Simulation summary

Task: estimate the r²SCAN+rVV10 result for Ir_n (n = 3) on an α-cristobalite SiO2(101) slab carrying 4.9 surface Si-CH3 units per nm² (minimum-energy piled-up or vertical arrangement).
Answer: minimum Ir-Ir interatomic distance in the cluster 2.36 Å, d_min(H_surf) 1.81 Å, cluster net charge from Bader analysis -0.04 e, cluster-projected net spin moment, Hirshfeld scheme 2.9 Bohr magnetons and E_adh (vs. isolated cluster at its as-adsorbed geometry, positive if bound) 1.99 eV